{"formula": "Si-O bond-breaking step in wet etching of low-k OSG (modeled by the Si(CH3)2(OH)-OSi(OH)3 cluster) by H3PO4 plus H3O⁺ in water", "case": "extra explicit H2O: 3, etchant: 1 mol/L, preassociated, mechanism: associative", "xc": "ωB97M-V/C-PCM//B3LYP-D4", "remark": "this method missed its lab check", "maximum Gibbs energy rise from the reactants or any minimum to a later transition state at 25 °C [kJ mol⁻¹]": 102.8, "lg(k/s⁻¹) per bond from Eyring theory at 25 °C and c(preassociated etchant) = 1 mol/L": -5.2}
{"formula": "the aqueous cleavage of the Si-O bond of Si(OH)2-O in the ring Si(OH)2O(SiH2O)2 (a cluster model of strained SiO2) by water (helped by NH3)", "case": "3 further explicit waters, etchant at 1 mol/L, associative path", "xc": "ωB97M-V/SMD//B3LYP-D4", "remark": "this method missed its lab check", "maximum Gibbs energy rise from the reactants or any minimum to a later transition state at 25 °C [kJ mol⁻¹]": 50.4, "log10(k_Eyring/s⁻¹) per bond at 25 °C with 1 mol/L etchant": 4.0, "Eyring log(k2/M⁻¹ s⁻¹) per bond at 25 °C and infinite dilution": 4.0}
{"formula": "Si-O bond-breaking step in the wet etch of Si(CH3)2(OH)-OSiH3 (cluster model of an organosilicate low-k dielectric) by aqueous OH⁻ with N(CH3)4⁺", "case": "extra explicit H2O: 3, etchant: 1 mol/L, preassociated, mechanism: associative", "xc": "PBE0-D3(BJ)/SMD//B3LYP-D4", "remark": "this method missed its lab check", "maximum Gibbs energy rise from the reactants or any minimum to a later transition state at 25 °C [kJ mol⁻¹]": 69.7, "lg(k/s⁻¹) per bond from Eyring theory at 25 °C and c(preassociated etchant) = 1 mol/L": 0.6}
{"formula": "the aqueous cleavage of the Si-O bond of Si((CH2)3NH2)(OH)2-OSiH3 (a cluster model of a low-k film or a silane's monolayer) by H3PO4", "case": "3 further explicit waters, etchant at 1 mol/L, associative path", "xc": "LC-ωPBE-D3(BJ)/SMD//B3LYP-D4", "remark": "this method missed its lab check", "maximum Gibbs energy rise from the reactants or any minimum to a later transition state at 25 °C [kJ mol⁻¹]": 47.9, "log10(k_Eyring/s⁻¹) per bond at 25 °C with 1 mol/L etchant": 4.4}
{"formula": "acid hydrolysis of the Si–O bond in the SiO2 cluster model Si(OSiH3)F2-OSiH3 by aqueous H3O⁺", "case": "1 M etchant, no further explicit water, associative path", "xc": "r2SCAN-D4/SMD//B3LYP-D4", "remark": "this method missed its lab check; with so few waters the barrier may be far off", "maximum Gibbs energy rise from the reactants or any minimum to a later transition state at 25 °C [kJ mol⁻¹]": 105.9, "log10(k_Eyring/s⁻¹) per bond at 25 °C with 1 mol/L etchant": -5.8}
{"formula": "B-O bond cleavage of the anion [B(OH)3-OSiH3]⁻ (model of BSG) by HF (aq)", "case": "dissociative route in 1 M etchant with 3 extra explicit solvent waters", "xc": "ωB97M-V/SMD//B3LYP-D4", "remark": "this method missed its lab check", "maximum Gibbs energy rise from the reactants or any minimum to a later transition state at 25 °C [kJ mol⁻¹]": 32.8, "log10(k_Eyring/s⁻¹) per bond at 25 °C with 1 mol/L etchant": 7.0}
{"formula": "SiH(GeH3)(OH)-GeH3 + NH4⁺/F⁻ (aqueous Si–Ge cleavage, SiGe cluster model)", "case": "extra explicit H2O: 3, etchant: 1 mol/L, preassociated, mechanism: associative", "xc": "PBE0-D3(BJ)/SMD//B3LYP-D4", "remark": "this method missed its lab check; ωB97M-V's barriers for Ge and SiGe are far above those from measured etch rates", "maximum Gibbs energy rise from the reactants or any minimum to a later transition state at 25 °C [kJ mol⁻¹]": 51.5, "lg(k/s⁻¹) per bond from Eyring theory at 25 °C and c(preassociated etchant) = 1 mol/L": 3.8}
{"formula": "MoO2(OH)-OMoO2OH + HF2⁻ + NH4⁺ reaction (aqueous, Mo-O cleavage, MoO3 cluster model)", "case": "3 extra explicit H2O, [preassociated etchant] = 1 M, via initial coordination of the entering group to the metal", "xc": "r2SCAN-D4/SMD//B3LYP-D4", "remark": "this method missed its lab check; a lower path may exist; the metal has fewer neighbors than in many solids, so may react far more easily than its film; the metal may hold too few waters; ωB97M-V's barriers on metals are below measured ones; forms with a further bridge, which can be much lower, were left out", "maximum Gibbs energy rise from the reactants or any minimum to a later transition state at 25 °C [kJ mol⁻¹]": 28.6, "lg(k/s⁻¹) per bond from Eyring theory at 25 °C and c(preassociated etchant) = 1 mol/L": 7.8}
{"formula": "the aqueous cleavage of the Si-O bond of Si(SiH3)3-OH (a cluster model of silicon) by water", "case": "3 further explicit waters, in pure water, associative path", "xc": "LC-ωPBE-D3(BJ)/SMD//B3LYP-D4", "remark": "this method missed its lab check", "maximum Gibbs energy rise from the reactants or any minimum to a later transition state at 25 °C [kJ mol⁻¹]": 103.4, "log10 of the pseudo-first-order Eyring rate constant per bond in s⁻¹ at 25 °C in pure water": -5.3}
{"formula": "the aqueous oxidation of the Ge-Ge bond of GeH3-GeH3 (a cluster model of germanium) by H2O2", "case": "3 further explicit waters, etchant at 1 mol/L, one-step oxidation", "xc": "r2SCAN-D4/SMD//B3LYP-D4", "remark": "this method missed its lab check; another saddle is lower in this method; ωB97M-V's barriers for Ge and SiGe are far above those from measured etch rates", "maximum Gibbs energy rise from the reactants or any minimum to a later transition state at 25 °C [kJ mol⁻¹]": 136.0, "log10(k_Eyring/s⁻¹) per bond at 25 °C with 1 mol/L etchant": -11.0}
{"formula": "the aqueous cleavage of the Si-O bond of Si(C(CH3)3)(CH3)2-OSiH3 (a cluster model of a silylated oxide or low-k film) by HF", "case": "3 further explicit waters, etchant at 1 mol/L, direct path with no adduct", "xc": "ωB97M-V/C-PCM//B3LYP-D4", "remark": "this method missed its lab check", "maximum Gibbs energy rise from the reactants or any minimum to a later transition state at 25 °C [kJ mol⁻¹]": 132.3, "log10(k_Eyring/s⁻¹) per bond at 25 °C with 1 mol/L etchant": -10.4}
{"formula": "Si(NH2)2(OH)-NHSiH3 + HF reaction in water (Si–N bond breaking, silicon nitride cluster model)", "case": "associative attack at 1 molar etchant, with 2 more water molecules included explicitly", "xc": "ωB97M-V/SMD//B3LYP-D4", "remark": "this method missed its lab check; probably overstates the barrier, as another protonated group would leave first; a deeper minimum may come first, from which it would be higher; ωB97M-V's Si-N barriers are far below those from measured etch rates", "maximum Gibbs energy rise from the reactants or any minimum to a later transition state at 25 °C [kJ mol⁻¹]": 49.7, "log10(k_Eyring/s⁻¹) per bond at 25 °C with 1 mol/L etchant": 4.1}